First-principles data

Task: estimate the PET-OMat-S (machine-learned potential) result for TaVSe5 (tantalum vanadium selenide) (Pm, No. 6) (2 GPa).
Answer: volume 23.9 Å³/atom

Q: What does DFT-r2SCAN give for L10 GaMn?
A: The magnetic moment is 1.45 μB/atom.